Simulation summary

## α-TeVO4 in P21/c, (001) surface, 18.1 Å film
r²SCAN results
E_vac − E_VBM: 5.22 eV

## CoAuF₆ in P-1, atomically thin sheet, 2 layers
HSE12 results
total magnetic moment per atom: 0.50 Bohr magnetons per atom

## PdCo in P-3m1, (10-10) surface, 6.8 Å film
HSE results
remark: doubtful
work function Φ: 4.67 eV

## PtIr₉W₂ in P4/mmm, neutral vacancy on the Ir sublattice (site 3 of 4), 48-atom cell
GGA-PBEsol results
density of states within about 0.4 eV of the Fermi energy: 0.713 states/eV per atom

## ordered NpAs₀.₇₅P₀.₂₅ in Im-3m
HSE results
remark: doubtful: it includes the strain energy of another functional's geometry
excess enthalpy over a mechanical mixture of Pm-3m NpAs and Pm-3m NpP: 9.640 meV per atom

## SnZrBa₂O₆ in Fm-3m, substitutional Bi on the Sn site, 1 in 4
SOGGA results
remark: doubtful
total spin moment per cell: 0.405 μB
largest atomic spin magnetic moment: 0.097 μB

## MoSnTe₄ in P-6m2, neutral H interstitial, 24-atom cell
MS-PBEl results
density of states within about 0.4 eV of the Fermi energy: 0.338 states/eV per atom

## LaC₈ in P6/mmm, (10-10) surface, 8.6 Å film
LDA results
computed energy gap: 0.00 eV

## GaInNa₂Se₄ in I-4
r²SCAN results
average electron effective mass: 0.24 m0

## SrZn2Al5 in Immm, (010) surface, 18.3 Å film
HSE results
remark: doubtful: it includes the strain energy of another functional's geometry
surface formation energy: 0.87 J m⁻²

## CoZr₂Si in Pmc2₁, neutral vacancy on the Si sublattice, 32-atom cell
r²SCAN results
density of states within about 0.4 eV of the Fermi energy: 0.867 states/eV per atom

## Al₆Cu₂RuCo₃ in I4mm
GGA-PBEsol results
remark: doubtful: the average over energy may be far from the value at the Fermi level itself, and can even change the other way
density of states within about 0.4 eV of the Fermi energy: 0.399 states/eV per atom

## Au₂Y₂Si₃ in P2₁/m, neutral vacancy on the Si sublattice (6-fold site), 28-atom cell, from the pure elements
r2SCAN+SOC results
remark: doubtful: it includes the strain energy of another functional's geometry
ΔE_f: 0.81 eV

## ordered SnAs₀.₈P₀.₂ in I4/mmm, (100) surface, 4.0 Å film
r²SCAN results
mean NN distance: 2.694 Å
slab thickness between the outermost nuclei: 3.966 Å
shortest interatomic distance: 2.572 Å

## Ga₂MoTi₃ in P4/mmm
GGA-PBEsol results
lowest Γ-point phonon frequency excluding acoustic modes (imaginary reported as negative): 106.1 cm-1

## ZnPbTe₂ in R3m, atomically thin sheet, 1 layer
N12 results
remark: doubtful
CBM depth below vacuum: 3.98 eV

## ε-dititanium nitride in P4₂/mnm, (101) surface, 5.1 Å film
r²SCAN results
mean NN distance: 2.011 Å
slab thickness between the outermost nuclei: 3.402 Å
shortest interatomic distance: 1.989 Å

## TiHf₃S₂Se₆ in C2/m, neutral vacancy on the S sublattice, 36-atom cell
r2SCAN+D3(BJ) results
mean radial shift ⟨Δr⟩ of the defect's first neighbours (negative if inward): 0.378 Å
largest displacement magnitude among host-lattice atoms: 0.389 Å

## InCdSbSe in R3m
GGA-PBEsol results
elastic modulus C44: 15.49 GPa
VRH Poisson's ratio: 0.326
longitudinal acoustic velocity (polycrystalline average): 3.501 km s⁻¹
polycrystalline transverse sound velocity: 1.779 km s⁻¹
θ_D^el: 188.0 K

## Sn₂Ir₂Ba in I4/mmm, (101) surface, 8.3 Å film
r²SCAN results
mean NN distance: 2.686 Å
slab thickness between the outermost nuclei: 7.635 Å
shortest interatomic distance: 2.509 Å

## Al₃Cu₂ in C2/m
r²SCAN results
density of states within about 0.4 eV of the Fermi energy: 0.286 states/eV per atom

## KGeH3 in P21/m
HSE results
formation enthalpy: -0.14 eV/atom

## L21 AlCu₂Ti, substitutional vanadium on the Ti site, 25% V
GAM results
density of states within about 0.4 eV of the Fermi energy: 0.562 states/eV per atom
spin polarization near the Fermi level: 29.19 %
largest atomic spin magnetic moment: 2.014 μB

## ZrRhIn in Amm2
LAK results
density of states within about 0.4 eV of the Fermi energy: 0.671 states/eV per atom

## Pt2Pd7 in P-62m, (10-10) surface, 19.7 Å film
r²SCAN results
work function Φ: 5.43 eV

## W4S7Te in Pm, Se substituting for S (site 7 of 7), 1 in 28
HSE06+D3(BJ) results
remark: doubtful: it includes the strain energy of another functional's geometry
substitution energy E_sub: 0.55 eV

## Ni₈Ir₂Fe in C2/m, (110) surface, 6.8 Å film
HSE results
remark: doubtful
work function Φ: 4.29 eV

## LaH2I in P-3m1, sheet, 2 layers
N12-SX results
computed energy gap: 3.05 eV

## PdF₄ (palladium tetrafluoride) in I4₁md, substitutional Ag on the Pd site, 1 in 8
PET-OMat-S (machine-learned potential) results
substitution energy E_sub: 1.80 eV

## Ga₄Ta₂Sc, (101) slab, about 13 Å thick (on the ordered crystal's own axes)
r²SCAN results
work function Φ: 4.58 eV

## Ti2Se3 in R-3c, (10-11) surface, 5.2 Å film
optPBE-vdW results
E_vac − E_VBM: 5.00 eV

## Sn₃La₄ in I-43d
GGA-PBEsol results
VRH Poisson's ratio: 0.266